amorphous Hf56Al24Si20 oxynitride with 50% N; r²SCAN (remark: a learned potential made the glass); ε(0): 16.5
amorphous Ge20Ga15Se35Te30; r2SCAN+rVV10 (remark: a learned potential made the glass); mass density ρm: 4.966 g/cm^3; modulus of elasticity in tension: 24.7 GPa; mean number of nearest neighbours: 2.87; average bond distance: 2.529 angstrom; ΔEf: -0.225 eV per atom
amorphous Si50Bi39Hf11 oxide; r2SCAN+rVV10 (remark: a learned potential made the glass); mass density ρm: 5.848 g/cm^3; modulus of elasticity in tension: 66.9 GPa; average cation coordination: 4.69; average bond distance: 1.984 angstrom; ΔEf: -2.50 eV per atom
amorphous Ge–Te–S (32 at.% Ge, 18 at.% Te and 50 at.% S); r2SCAN+rVV10 (remark: a learned potential made the glass); mass density ρm: 3.529 g/cm^3; modulus of elasticity in tension: 18.6 GPa; mean number of nearest neighbours: 2.64; average bond distance: 2.337 angstrom; ΔEf: -0.202 eV per atom
amorphous Si-Ca-B-O-N (cation ratio Si:Ca:B = 68:20:12, N/(N+O) = 0.08); r2SCAN with HSE06's shift (remark: a learned potential made the glass); calculated Tauc gap: 6.32 eV; refractive index (633 nm): 1.574
amorphous titanium lead oxide (Pb/(Ti+Pb) = 0.13); r2SCAN with HSE06's shift (remark: a learned potential made the glass); calculated Tauc gap: 3.83 eV; refractive index (633 nm): 2.405
amorphous silicon boron aluminum oxide (B/(Si+B+Al) = 0.12, Al/(Si+B+Al) = 0.08); r²SCAN (remark: a learned potential made the glass); ε(0): 4.02
amorphous Si–N–O (43 at.% Si, 50 at.% N and 7 at.% O, mass density 3.077 g cm⁻³); r²SCAN (remark: a learned potential made the glass); ε(0): 8.78